First-principles data

[HISS] a Si dangling bond (backed by three C) with added NH2 near the interface of nitrided SiO2 on the polar faces of 4H-SiC, 0.7 Å into the 4H-SiC from interface 1, the Si face, (0001), of 4H-SiC against nitrided SiO2 (remark: one site in one model; shallow levels aren't counted; a lower structure may be missing; its depth differs with its charge): stable charge state across the 4H-SiC band gap = 0.00 e